r2SCAN+SOC predicts that a thin (100)-oriented layer of IrO2 (iridium(IV) oxide) (thickness of about 9 Å, with substitution of the outermost O by S) has a theoretical band gap of 0.0 eV.
DFT-r2SCAN predicts that the (10-10) facet of η-MgZn2 [P6_3/mmc, hexagonal] (4.5-Å-thick slab) has a surface energy of 0.9 J/m².
DFT-PBEsol predicts that rocksalt zirconium(IV) carbide has a Poisson's ratio (Hill average) of 0.210, a longitudinal speed of sound in a polycrystal of 8.309 km/s, a transverse speed of sound in a polycrystal of 5.035 km/s and an elastic Debye temperature of 709.7 K. In experiments on it, the Poisson's ratio is 0.196 (cubic, 293 K, polycrystal average from single-crystal data), the longitudinal speed of sound is 8.24 km/s (298 K) and the Debye temperature is 617 K (NaCl type, 298 K, diffraction, X-ray Debye-Waller factors).
LAK predicts that a two-dimensional structure of GeSb2Se4 [R3m, rhombohedral] (1-layer slab) (remark: doubtful) has an ionization energy of 4.9 eV.
PET-OMAD-S+D3(BJ) (machine-learned potential) predicts that a sheet of MoSeTe [P63mc] (1 layer) has a formation energy of -0.3 eV per atom.
SevenNet-0 (machine-learned potential) gives the Ge_N defect in a sheet of BN (boron nitride) (1 in every 16 substituted) a substitution energy of 7.0 eV.
PBE+D3(BJ) gives the P_Te defect in 1T-rhodium ditelluride (1 in every 18 substituted) a density of states within about 0.4 eV of the Fermi level of 0.525 states/eV per atom.
DFT-PBEsol predicts that Li2In2Ta3NbN8 [C222, orthorhombic] has a formation energy of -0.7 eV per atom.
rVV10 gives Ti4PdPt3Sn3Si [R3m, rhombohedral] (remark: doubtful: it includes the strain energy of another functional's geometry) an energy of mixing from Ti4PdPt3Sn4 and Ti4PdPt3Si4 in the P-43m structure of 14.26 meV/atom.
DFT-PBEsol gives the (010) facet of SnGeSi4 [Cm, monoclinic] (8.0 Å thick hydrogen-passivated film) a surface energy relative to the bulk and H2 molecules of 0.224 J/m².
DFT-PBE predicts that HfNbO4 [P-4m2, tetragonal] (remark: doubtful) has a density of states within about 0.4 eV of the Fermi level of 0.523 states/eV per atom.
EAM (force field) predicts that the (11-20) surface of NiCuAl3 [P-3m1] (4.1 Å film) has a surface energy of 1.1 J/m².